Calculated properties

Compound	Symmetry	System	Theory	Remark	Result
monoclinic hafnium oxide	P2₁/c, monoclinic	complex formed by Hf-site Sn and O-site C, 3-fold Hf-coordinated O site, mean distance 2.08 Å, total magnetic moment 0 μB for q = +2 and 1 μB for q = +1, metastable configuration for q = +1	HISS	it has rearranged away from the named sites; one charge is never the lowest (negative U); the host also self-traps holes; such values missed their lab check	emission linewidth at 0 K for hole capture by the +1 charge state 0.50 eV
HfN	Fm-3m	Rh migration by the interstitial mechanism	PBEsol on r2SCAN geometries	not checked against measurements	E_m (3D) 0.73 eV; solution energy at the highest saddle point, relative to bulk Rh 9.30 eV; energy of the true interstitial relative to the lowest-energy configuration, in which it occupies a host site 0.52 eV; diffusion barrier between interstitial sites, excluding paths that rest on a host atom's site 0.21 eV
HfZrO4	Pc	Al on Hf's site, net spin 1 μB at charge 0 and 0 μB at charge -1	r²SCAN	the same atoms are lower as another defect; this method missed its lab check	(0/-) defect level above the top of the valence band 0.39 eV; (0/-) defect level below the bottom of the conduction band 4.08 eV
ruthenium(0001) carrying a quarter monolayer of oxygen in hcp hollows, (2×2)	-	band of the Ru-O stretch of O bonded to three Ru and Ti (the higher in wavenumber of 2 such; one mode per cell) at the reacting site after the step Ti(NMe2)4 → Ti(NMe2)3* + NMe2*, computational cell 1.0 nm² in area	PBEsol	the product may have lower forms	average bond length for the stretching mode 2.037 Å
a-HfO₂/a-In₂O₃ stack	-	In atom (bonded to 5 O at 2.08 to 2.19 Å; 2.7 Å from the defect's centre; 3.5 Å into the amorphous In2O3 from the interface) at interstitial H (charge +1; 2.1 Å into the amorphous In2O3 from the interface) in a stack	HSE06	one small model of the interface	indium partial atomic charge (IAO scheme, ground state) 1.24 e
reaction Ir(CO)2* → Ir(CO)* + CO* on Si-terminated IrSi(011) (axes b < a < c) precovered with 15.3 Si per nm²	-	slab area 1.57 × 10⁻¹⁴ cm² per cell	r2SCAN+rVV10//rev-vdW-DF2	the same calculation in rev-vdW-DF2 missed its lab check on clean surfaces' barriers; the barrier may be too high, as the path starts above the reactants' lowest state; the surface itself rearranges; the layer is metastable; the clean surface was searched harder than the layer	change in transition-state energy from the clean surface, with both energies relative to the gas -0.92 eV
first TS of aqueous HF-mediated Hf-N bond cleavage in the oxidised Hf nitride surface model cluster HfF₃-NHHf(OH)₃	-	3 further explicit waters, etchant at 1 mol/L, a path on which the metal first binds the new group; at this point: Hf-F forms	B3LYP-D4/C-PCM	-	internuclear distance of the scissile Hf–N bond to the leaving group 2.281 Å; abs(ν_imag) 104 cm^-1; length of the partially formed Hf-F bond 3.189 Å; ∠(forming bond, bond to LG) 89 °
bare (110) surface of GaP	-	etch step *PH2 + *PH → *P + PH3(g) (PH3 forming from PH2 and a neighbouring PH; once the site has reacted with 3 HF), simulation box with 1.25 nm² in-plane area	transition-state theory on r2SCAN+rVV10	not checked against measurements; the initial surface may have a lower form; the products lie above the transition state	log10 rate constant for passage through the transition state (s⁻¹, T = 25 °C) 0.7; log10 rate constant for passage through the transition state (s⁻¹, T = 250 °C) 6.1; log10 rate constant for passage through the transition state (s⁻¹, T = 600 °C) 8.9
fifth transition state in the aqueous cleavage of the Si-Sn bond of SiH2(OH)-SnH3 (a cluster model of SiGeSn) by HF2⁻	-	3 further explicit waters, etchant at 1 mol/L, associative path; at this point: 2 H transfers	ωB97M-V/SMD//B3LYP-D4	-	intrinsic atomic orbital (IAO) charge on the Si center 1.46 e; IAO-derived partial atomic charge on the Sn being displaced 0.13 e
amorphous SiOCN with 11 at.% H (Si₄₀O₄₀N₁₈C₁₀H₁₄ model)	-	reaction Si-C + HBr → Si-Br + H-C of one molecule with one Si-C bond, for the bond with the lowest-lying transition state identified	rev-vdW-DF2 on r2SCAN+rVV10 geometries	barely checked against measurements; the glass is a bond-switching model; probably about 0.2 eV too low, to judge by coupled cluster on molecules	E_TS − E(lowest state of the molecule beside the bond) 1.25 eV
Ta at the Σ9 (221)[11̄0] symmetric tilt boundary in face-centred cubic Rh	-	occupying Rh lattice sites, 1.15 solutes per nm²	LAK + Landauer transport	the same calculation in r2SCAN missed its lab check on pure metals' clean boundaries; may not be converged	increase in resistance-area product over the clean boundary 0.051 fΩ m²; area-specific resistance 0.448 fΩ m²; mean electron reflectivity 50.4 %; G/A (Landauer) 1.126 ×10¹⁵ S/m²
β-Si₃N₄(0001) surface with 6.0 NH₂/nm² and 6.0 NH/nm²	-	reaction N-InMe2* + N2H4 → N-InMe(NHNH2)* + CH4 (co-reactant's ligand exchange; following N-H* + InMe3 → N-InMe2* + CH4; the grafted In is bonded to one N and two NH2 of the surface), simulation box cross-sectional area: 1.50 nm2	rev-vdW-DF2//r2SCAN+rVV10	not checked against measurements	net energy change from isolated reactants to isolated products -0.51 eV; reaction energy ΔE at the best site sampled, with reactants and products at infinite separation -0.89 eV; reaction energy from isolated reactants to adsorbed products (before desorption) -0.69 eV; ΔE_des (gaseous product) 0.19 eV
hydrogen-terminated silicon (110) with one Si-H bond per top-layer atom	-	etch step (*Si)Si(OH)3 + H2O(g) + H2O(g) → *SiH + H2O(g) + Si(OH)4(g) (H2O breaking the last Si-Si back bond, with a second H2O as the proton's relay; once the site has reacted with 2 H2O), simulation box with 1.25 nm² in-plane area	rev-vdW-DF2//r2SCAN+rVV10	r2SCAN+rVV10 missed its lab check on barriers; a lower path may exist; in some methods the barrier is that of a needless saddle; the relay never takes the proton	activation energy from the adsorbed state 1.31 eV; E(TS) − E(separated reactants) 0.31 eV; ΔE_overall (maximum of later-state minus earlier-state energy, incl. desorption) 1.31 eV
single C adatom on clean RuAl(110)	-	-	r2SCAN+rVV10	this method missed its lab check on barriers; the program warned about an electronic state; the slab's magnetism may be an artefact	lowest hopping diffusion barrier 1.755 eV
amorphous 2:1:3 indium-gallium-zinc oxide	-	O atom (bonded to 2 In and 2 Zn; 3.67 Å from the defect) at interstitial H (charge -1; as H on metal; nearest metals Ga at 1.6 Å, In at 1.9 Å, Zn at 2.7 Å, Zn at 3.0 Å and Ga at 3.2 Å)	r²SCAN	not checked against measurements; a learned potential made the glass; usually not the lowest form at this charge; without the cell's charged background, about 0.2 eV higher per unit of positive charge; with the core hole its sign may differ	initial-state O 1s core-level binding energy shift relative to the O average in the defect-free film -0.17 eV; O 1s binding energy shift without final-state effects, relative to the same atom in the absence of the defect -0.33 eV
SiH₃SiH₂SiH₂ on (CH₃)₃CN-precovered (2.4 nm⁻²) Si-terminated tetragonal MoSi₂(112)	-	slab area 1.65 × 10⁻¹⁴ cm² per cell	rev-vdW-DF2	this method missed its lab check on clean surfaces	E_f (vs. SiH₄(g), H₂(g)) -0.44 eV
H-terminated 4H-SiC(0001) (one H per surface Si atom)	-	etch step (*C)3Si• + CHF3(g) → (*C)3SiF + CHF2(g) (the dangling bond taking F from CHF3), simulation box with 0.98 nm² in-plane area	r2SCAN+rVV10	on the hexagonally stacked one of this polytype's two terraces	ZPE correction to the activation energy from the adsorbed state -0.07 eV; vibrational zero-point correction to the saddle-point energy relative to the infinitely separated reactants -0.06 eV; ZPE correction to the reactant adsorption energy 0.01 eV; ZPE contribution to the overall reaction energy (reactants and products both separated) -0.07 eV
monoclinic Al₇BN₈	Cm, monoclinic	Al-site Ta, ordered alloy, 4-fold N-coordinated 4b site, mean host bond length 1.90 Å, pure-element chemical potentials	HSE06	a hybrid suits this metal reservoir poorly; not checked against measurements	formation energy E_f of the defect with charge -2 for a Fermi level at the top of the valence band 12.42 eV
initial complex formed between CoCl₂ and CH₃OH in the gas phase before protolytic cleavage to Co(CH₃O)Cl and HCl	-	quartet PES	ωB97X-D3(BJ)	-	length of the Co–Cl bond that is cleaved in the reaction 2.16 Å; Co–Cl Mayer BO (bond cleaved in the reaction) 0.94; length of the H–O bond that is cleaved in the reaction 0.97 Å; H–O Mayer BO (bond cleaved in the reaction) 0.95; separation of the cobalt and oxygen atoms between which the reaction forms a bond 2.06 Å; Co-O MBO (bond formed on reaction) 0.31
cubic ordered AlSb₀.₇₅As₀.₂₅	P4̄3m, cubic	Al-site Ir, atomically ordered alloy, each species in equilibrium with its pure elemental phase	HSE06	a hybrid suits this metal reservoir poorly; not checked against measurements	formation energy E_f of the defect with charge -1 for a Fermi level at the top of the valence band 3.15 eV
cubic cobalt disilicide	Fm3̄m, cubic	Co-site Cd	RPBE on r2SCAN geometries	not checked against measurements	solution energy of Cd relative to bulk Cd and bulk Co 3.85 eV
clean, dimerized Si₀.₅Ge₀.₅(100) with p(2x2) dimer buckling	-	surface Si atom (bonded to 2 Ge and Si, and to Mo of the adsorbate; 0.5 Å below the adsorbate-free surface's top heavy atom) beside reacted Mo(CO)6 (split into C5MoO5 (on Ge and Si) and CO (on Si)), adsorbed at an areal density of 0.82/nm²	r2SCAN ΔSCF on r2SCAN+rVV10 geometries	its lab check passed, but had no case like this; one random arrangement of the alloy; other products may be lower	Si 2p3/2 core ionization energy (relative to the vacuum level of the surface with no adsorbate, calibrated using one experimental peak) 103.99 eV; ΔBE(Si 2p3/2) vs. the substrate peak -0.22 eV; initial-state contribution to the Si 2p3/2 core-level shift relative to the substrate peak -0.07 eV; final-state (screening) contribution to the Si 2p3/2 binding energy shift from the substrate line -0.15 eV
amorphous In-Zn oxide (In:Zn = 1:5)	-	Zn atom (bonded to 4 O; 2.31 Å from the defect) at interstitial H (charge +1; as a hydroxyl; nearest metals Zn at 2.3 Å, Zn at 2.3 Å, Zn at 2.6 Å, Zn at 2.6 Å and Zn at 2.7 Å)	HSE06 on r2SCAN geometries	such values missed their lab check; a learned potential made the glass; the sign means little, as η is near 1	⁶⁷Zn quadrupolar coupling constant C_Q 13.6 MHz
bare GaAs(110) surface	-	C atom (bonded to 3 H and Si; one of 3 alike) of intact adsorbed SiMe3(NMe2), adsorbed at an areal density of 0.74/nm²	r2SCAN ΔSCF on r2SCAN+rVV10 geometries	not checked against measurements	E_B(C 1s) − E_B(C 1s of C bonded to 3 H and one Si in SiMe3(NMe2) gas) -0.09 eV
adsorbed Mn monomer on compressively strained Ag(111) (1.5%, biaxial)	-	-	PBEsol	the same calculation in r2SCAN+rVV10 missed its lab check on metal adatoms	adatom adsorption energy, E_ads = E(slab+atom) − E(slab) − E(atom) -2.250 eV
interstitial Ge in p-OSG (SiCOH), CH3/Si = 2/3	-	charge state +2, E_F at midgap, averaged over the lowest-energy site of each cell	r²SCAN	not checked against measurements; the glass is a bond-switching model	E_sol (ref. bulk Ge) 4.93 eV; E_sol vs. isolated Ge atom 1.06 eV
aqueous Si(OSiH₃)(OH)₂-OH + H₂PO₄⁻ reaction (Si–O cleavage, SiO₂ cluster model)	-	associative pathway, 3 additional explicit waters, etchant concentration 1 mol/L	r2SCAN-D4/SMD//B3LYP-D4	this method missed its lab check	Gibbs free energy barrier at 25 °C (largest rise from the reactants or any preceding minimum) 45.4 kJ mol⁻¹; per-bond log10 TST rate (rate in s⁻¹) for 1 M etchant at T = 25 °C 4.8
Pca2₁ HfO₂ with 6.25% Nd on cation sites, compensated by vacancies on 1.56% of O sites	-	(001) thin film under 0% biaxial strain, one quasirandom Hf₃₀Nd₂O₆₃ supercell	r2SCAN+rVV10	-	volume per cation 33.68 Å³; mean displacement of the anions along the polar axis from the cubic fluorite positions 0.276 Å; (σ_xx + σ_yy)/2 with z along the plane normal, tensile positive 0.0 GPa
metathesis reaction BBr(CH₃)₂ + Al(CH₃)₃ → B(CH₃)₃ + Al(CH₃)₂Br in the gas phase	-	-	transition-state theory with Eckart tunneling on PBE0-D3(BJ)//ωB97X-D3(BJ)	not checked against measurements; overstated, as the saddle lies below the reactants	log10 of the bimolecular rate constant in cm³/(molecule·s) at 100 °C (high-pressure limit) -12.7; log10 of the bimolecular rate constant in cm³/(molecule·s) at 200 °C (high-pressure limit) -13.2; log10 of the bimolecular rate constant in cm³/(molecule·s) at 300 °C (high-pressure limit) -13.5; log10 of the bimolecular rate constant in cm³/(molecule·s) at 400 °C (high-pressure limit) -13.7
protonolysis reaction Ga(C₂H₅)₂I(g) + HI(g) → Ga(C₂H₅)I₂(g) + C₂H₆(g)	-	-	ωB97X-D3(BJ)	-	Ga-I distance (new bond, first product) 2.46 Å; BO_Mayer(Ga–I) of the new bond in product 1 1.13; first product's Hirshfeld charge on gallium 0.39 e; new H–C bond length in the second product 1.10 Å; Mayer bond order of the new H-C bond in the second product 0.98
(101) surface of α-cristobalite SiO₂ with 4.9 Q³ silanols per nm²	-	reaction O-SiHMe2* + H2O → O-SiMe2(OH)* + H2 (co-reactant's ligand exchange; following O-H* + SiH2Me2 → O-SiHMe2* + H2; the grafted Si is bonded to one O of the surface), simulation box cross-sectional area: 1.63 nm2	r2SCAN+rVV10	-	saddle-point distance R(Si···O) of the bond formed in the reaction 1.80 Å; saddle-point distance R(H···O) of the bond formed in the reaction 1.52 Å; H–H separation in the transition state (bond formed in the reaction) 1.09 Å; interatomic O-H distance at the TS for the shorter of two bonds that break 1.03 Å; transition-state O-H bond length, longer of the two bonds broken 1.13 Å; saddle-point distance R(Si···H) of the bond broken in the reaction 1.86 Å
am-In₂O₃	-	In atom (bonded to 5 O at 2.03 to 2.46 Å), defect-free quenched configuration #7	HSE06 on r2SCAN geometries	such values missed their lab check, which had only other elements; a learned potential made the glass	¹¹⁵In NMR quadrupolar coupling parameter C_Q 289 MHz